Crystal & System & Theory & Shortest bond from adsorbate Ru to surface Ni [Å] \\
\hline
RuO4/Ni(111), clean surface & coverage 1.20 per nm², intact & vdW-DF2 & 2.72 \\